Calculated properties

InGaZnO4 (space group P2/m), Sn on Ga's site, Ga and Zn ordered in rows, charge +1, atom: O with 1 Ga at 1.91 Å, 1 Sn at 1.99 Å and 2 Zn at 2.01 to 2.39 Å, 2.0 Å from the defect by r2SCAN → QTAIM atomic charge of O in the ground state -1.29 e, defect-induced change in the Bader charge on oxygen 0.01 e
amorphous Al2O3 with 7.2 OH per nm², O atom (bonded to H and C; accepting an H bond from O, donating an H bond to O) of intact adsorbed tBuCOOH, coverage 0.90 per nm² by r²SCAN on r²SCAN+rVV10 geometries (remark: one small patch, and a learned potential made the glass; the surface is metastable, as it has a lower form) → Q_Bader of O (ground state) -1.26 e, Q_Bader of O (final state, incl. core-hole charge) -0.75 e, adsorbate's uptake of Bader electrons in response to core ionisation (overstates the charge transfer) 0.13
monoclinic hafnium(IV) oxide (space group P21/c, No. 14), mercury dopant on a hafnium site (HgHf), q = -2 by r2SCAN → mean Bader charge on 2 O atoms at 2.2 Å from the defect centre -1.22 e, Q_O (Bader, single atom at r = 2.3 Å from the defect centre) -1.28 e, mean Bader charge on 2 O atoms at 2.4 Å from the defect centre -1.27 e, mean Bader charge on 2 O atoms at 2.5 Å from the defect centre -1.31 e, Q_Hf (Bader, single atom at r = 3.3 Å from the defect centre) 2.63 e, mean Bader charge on 2 Hf atoms at 3.4 Å from the defect centre 2.65 e
quartz (silicon(IV) oxide) (space group P3221, No. 154), complex formed by a fluorine dopant on an oxygen site and a hafnium dopant on a silicon site (FO–HfSi), q = +1 by r2SCAN → Q_O (Bader, single atom at r = 3.7 Å from the defect centre) -1.60 e, mean Bader charge on 3 O atoms at 3.8 Å from the defect centre -1.61 e, mean Bader charge on 2 O atoms at 4.2 Å from the defect centre -1.61 e, Q_Si (Bader, single atom at r = 4.5 Å from the defect centre) 3.21 e, Q_Si (Bader, single atom at r = 4.6 Å from the defect centre) 3.22 e, Q_Si (Bader, single atom at r = 4.7 Å from the defect centre) 3.23 e
hydroxylated hexagonal La2O3(0001), with 10.0 OH per nm², O atom (in CH3O3S; bonded to S; accepting an H bond from O) of the adsorbed product of the step OH* + MeSO3H → O3SMe* + H2O, coverage 0.83 per nm² by r²SCAN on r²SCAN+rVV10 geometries (remark: one of several forms of this termination; the surface is metastable, as it has a lower form; the product may have lower forms; a little less sure, as it converged slowly) → Q_Bader of O (final state, incl. core-hole charge) -0.76 e, adsorbate's uptake of Bader electrons in response to core ionisation (overstates the charge transfer) 0.12
HfZrO4 (space group Pc), Sc on Hf's site, polar orthorhombic phase, Hf and Zr in alternate (001) planes, charge -1 by r2SCAN → Q_O (Bader, single atom at r = 3.5 Å from the defect centre) -1.32 e, mean Bader charge on 2 Hf atoms at 3.5 Å from the defect centre 2.65 e, Q_Zr (Bader, single atom at r = 3.7 Å from the defect centre) 2.66 e
bare m-ZrO2(-111) surface, surface O atom (bonded to 2 Zr, and to Zr of the adsorbate; 0.1 Å above the adsorbate-free surface's top heavy atom) beside reacted Zr(NMe2)4 (split into C6H18N3Zr (on O and Zr) and C2H6N (on Zr)), at a coverage of 0.75/nm² by r²SCAN on r²SCAN+rVV10 geometries (remark: other products may be lower) → Q_Bader of O (ground state) -1.27 e, Q_Bader of O (final state, incl. core-hole charge) -0.80 e
TiN(001)/m-HfO2(010)/TiN(001) stack with 3.7 extra O atoms per nm², O atom (bonded to 4 Hf at 2.09 to 2.50 Å; 4.6 Å into the monoclinic HfO2(010) from the electrode's outer plane) in a stack by r2SCAN (remark: one small model of the interface) → topological (Bader) charge of O in the ground state -1.38 e, increase in electron population on the core-hole atom from states within about 1 eV of the Fermi energy 0.00